Computed values

Formula	Case	Method	Remark	Result
amorphous InGaZnO₄	Ga atom (with a share of the trapped electrons; neighbours O at 1.93, 1.94 and 2.05 Å; nearest metal Zn at 2.70 Å; 1.95 Å from the defect) at an O vacancy holding one H (charge -1; as H on metal; the missing O was bonded to 1 In, 2 Ga and 1 Zn; nearest metals Ga at 2.0 Å, Zn at 2.0 Å, Ga at 2.2 Å, In at 2.4 Å and Zn at 3.3 Å)	LAK ΔSCF on r2SCAN geometries	not checked against measurements; a learned potential made the glass; it may ionize in a larger cell; metals trap two of the electrons, and in HSE06 such forms are almost never as stable as charge +1; without the cell's charged background, about 0.2 eV higher per unit of positive charge	core-level Ga 2p binding-energy shift (relative to its element's mean in the defect-free film) -0.62 eV
the reaction BH2OH* → BHOH* + H* on Mo(110)	-	optB88-vdW//rev-vdW-DF2	the same calculation in rev-vdW-DF2 missed its lab check	activation barrier from the adsorbed reactant 0.33 eV; energy of the transition state relative to the gas-phase reactant -1.72 eV
gaseous SbEtCl2⁻	doublet, anion of: dichloro(ethyl)antimony	ωB97X-D3(BJ)	-	Hirshfeld charge on the Sb atom 0.15 e; Hirshfeld charge on the ethyl ligand -0.22 e; Hirshfeld charge on each Cl atom -0.46 e; Hirshfeld spin population on the Sb atom 0.83; Hirshfeld spin population on the ethyl ligand 0.07; Hirshfeld spin population on each Cl atom 0.05
SiI3 adsorbed on Si-terminated PtSi(011) (axes b < a < c)	-	optB88-vdW//rev-vdW-DF2	the same calculation in rev-vdW-DF2 missed its lab check; a pose with a barely broken bond is lower; some starts fell apart, so it may be short-lived	formation energy (against HI(g), SiH4(g) and H2(g)) -3.62 eV
non-crystalline In-Zn oxide of metal composition In:Zn = 1:1	O atom (neighbours Zn at 1.91 Å (which has 4 O), Zn at 1.95 Å (4 O), In at 2.09 Å (6 O)), non-defective cell, melt-quench realization 2, spectrum broadened by 1 eV, photon energies calibrated using the experimental ZnO peak	LAK with a full core hole on r2SCAN geometries	not checked against measurements; a learned potential made the glass	peak cross-section of the O K-edge absorption (1st of 3 peaks) 0.84 Mb; peak cross-section of the O K-edge absorption (2nd of 3 peaks) 0.62 Mb; peak cross-section of the O K-edge absorption (3rd of 3 peaks) 0.45 Mb
single gas-phase pair of neutral P and Re atoms	lowest-lying state found, unrestricted orbitals	scalar-relativistic r2SCAN	-	net number of unpaired spins (1.2 Å apart) 2; net number of unpaired spins (1.3 Å apart) 2
CCN adsorption on Ni-terminated δ-Ni₂Si(100), axes ordered b < a < c	-	RPBE//rev-vdW-DF2	the same calculation in rev-vdW-DF2 missed its lab check	formation energy (against CH4(g), NH3(g) and H2(g)) 5.34 eV
surface vacancy on fcc Ir(111)	extended 150-site supercell, bulk-truncated surface	RPBE	not checked against measurements	formation energy (against the bulk) 1.64 eV